Computed values

single gas-phase pair of neutral Fe and Ir atoms, ΔE = E_pair − ΣE_atom, lowest electronic state identified by scalar-relativistic Hartree-Fock (remark: not checked against measurements) => interaction energy (0.3 Å apart) 10928.0 eV, interaction energy (0.35 Å apart) 7230.6 eV, interaction energy (0.4 Å apart) 4888.0 eV, interaction energy (0.45 Å apart) 3416.7 eV, interaction energy (0.5 Å apart) 2455.7 eV, interaction energy (0.6 Å apart) 1327.0 eV
single gas-phase pair of neutral Cs and W atoms, ΔE = E_pair − ΣE_atom, lowest electronic state identified by scalar-relativistic CCSD(T) (remark: not checked against measurements) => interaction energy (0.4 Å apart) 8621.8 eV, interaction energy (0.8 Å apart) 814.0 eV, interaction energy (0.9 Å apart) 507.7 eV, interaction energy (1 Å apart) 326.4 eV, interaction energy (1.1 Å apart) 213.3 eV
single gas-phase pair of neutral Ga and Tl atoms, ΔE = E_pair − ΣE_atom, lowest electronic state identified by scalar-relativistic CCSD(T) (remark: not checked against measurements; lacks spin-orbit coupling, which matters here) => interaction energy (1.8 Å apart) 5.291 eV, interaction energy (2 Å apart) 1.478 eV, interaction energy (2.2 Å apart) -0.175 eV, interaction energy (2.4 Å apart) -0.833 eV
single gas-phase pair of neutral Re and Bi atoms, ΔE = E_pair − ΣE_atom, lowest electronic state identified by scalar-relativistic r2SCAN (remark: not checked against measurements; lacks spin-orbit coupling, which matters here) => interaction energy (1.2 Å apart) 155.0 eV, interaction energy (1.3 Å apart) 102.2 eV, interaction energy (1.4 Å apart) 67.87 eV, interaction energy (1.5 Å apart) 45.27 eV, interaction energy (1.6 Å apart) 29.42 eV, interaction energy (1.8 Å apart) 11.09 eV
single gas-phase pair of neutral Ar and Cu atoms, ΔE = E_pair − ΣE_atom, lowest electronic state identified by scalar-relativistic CCSD(T) (remark: not checked against measurements) => interaction energy (0.2 Å apart) 9825.3 eV, interaction energy (0.25 Å apart) 6102.2 eV, interaction energy (0.3 Å apart) 3928.4 eV, interaction energy (0.35 Å apart) 2637.3 eV, interaction energy (0.4 Å apart) 1849.9 eV, interaction energy (0.45 Å apart) 1349.2 eV
single gas-phase pair of neutral H and Ar atoms, ΔE = E_pair − ΣE_atom, lowest electronic state identified by scalar-relativistic PBE0 (remark: not checked against measurements) => interaction energy (1.2 Å apart) 3.611 eV, interaction energy (1.3 Å apart) 2.721 eV, interaction energy (1.4 Å apart) 2.063 eV, interaction energy (1.5 Å apart) 1.566 eV, interaction energy (1.6 Å apart) 1.189 eV, interaction energy (1.8 Å apart) 0.683 eV
single gas-phase pair of neutral Ar and Pt atoms, ΔE = E_pair − ΣE_atom, lowest electronic state identified by scalar-relativistic LDA (remark: not checked against measurements) => interaction energy (0.3 Å apart) 8098.6 eV, interaction energy (0.35 Å apart) 5435.9 eV, interaction energy (0.4 Å apart) 3758.8 eV, interaction energy (0.45 Å apart) 2653.1 eV, interaction energy (0.5 Å apart) 1916.8 eV, interaction energy (0.6 Å apart) 1069.2 eV
single gas-phase pair of neutral C and Ge atoms, ΔE = E_pair − ΣE_atom, lowest electronic state identified by scalar-relativistic Hartree-Fock (remark: not checked against measurements) => interaction energy (0.4 Å apart) 790.9 eV, interaction energy (0.45 Å apart) 559.2 eV, interaction energy (0.5 Å apart) 402.1 eV, interaction energy (0.6 Å apart) 220.5 eV, interaction energy (0.7 Å apart) 129.7 eV, interaction energy (0.8 Å apart) 80.01 eV
an isolated pair of neutral O and Re atoms, lowest electronic state found, relative to the separate atoms by scalar-relativistic LDA (remark: not checked against measurements; lacks spin-orbit coupling, which matters here) => interaction energy (1.4 Å apart) -4.957 eV, interaction energy (1.5 Å apart) -6.875 eV
an isolated pair of neutral K and Cr atoms, lowest electronic state found, relative to the separate atoms by scalar-relativistic Hartree-Fock (remark: not checked against measurements) => interaction energy (1.1 Å apart) 57.71 eV, interaction energy (1.2 Å apart) 40.34 eV, interaction energy (1.3 Å apart) 28.55 eV, interaction energy (1.4 Å apart) 20.37 eV, interaction energy (1.5 Å apart) 14.61 eV, interaction energy (1.6 Å apart) 10.56 eV
an isolated pair of neutral V and Nb atoms, lowest electronic state found, relative to the separate atoms by scalar-relativistic r2SCAN (remark: not checked against measurements) => interaction energy (0.6 Å apart) 898.5 eV, interaction energy (0.7 Å apart) 523.3 eV, interaction energy (0.8 Å apart) 297.5 eV
single gas-phase pair of neutral Y and Nb atoms, ΔE = E_pair − ΣE_atom, lowest electronic state identified by scalar-relativistic r2SCAN (remark: not checked against measurements) => interaction energy (0.8 Å apart) 492.3 eV, interaction energy (0.9 Å apart) 310.6 eV, interaction energy (1 Å apart) 197.0 eV, interaction energy (1.1 Å apart) 124.7 eV, interaction energy (1.2 Å apart) 79.45 eV, interaction energy (1.3 Å apart) 50.32 eV
an isolated pair of neutral Co and Hf atoms, lowest electronic state found, relative to the separate atoms by scalar-relativistic MP2 (remark: not checked against measurements; lacks spin-orbit coupling, which matters here; less sure, as one determinant describes the pair poorly) => interaction energy (1 Å apart) 118.2 eV, interaction energy (1.1 Å apart) 66.63 eV
an isolated pair of neutral H and Li atoms, lowest electronic state found, relative to the separate atoms by scalar-relativistic r2SCAN (remark: not checked against measurements) => interaction energy (1.2 Å apart) -1.548 eV
single gas-phase pair of neutral He and Zn atoms, ΔE = E_pair − ΣE_atom, lowest electronic state identified by scalar-relativistic CCSD(T) (remark: not checked against measurements) => interaction energy (0.6 Å apart) 79.92 eV, interaction energy (0.7 Å apart) 49.16 eV, interaction energy (0.8 Å apart) 30.62 eV, interaction energy (0.9 Å apart) 19.39 eV, interaction energy (1 Å apart) 12.58 eV, interaction energy (1.1 Å apart) 8.428 eV
single gas-phase pair of neutral Co and Pt atoms, ΔE = E_pair − ΣE_atom, lowest electronic state identified by scalar-relativistic Hartree-Fock (remark: not checked against measurements) => interaction energy (0.8 Å apart) 422.5 eV, interaction energy (0.9 Å apart) 249.8 eV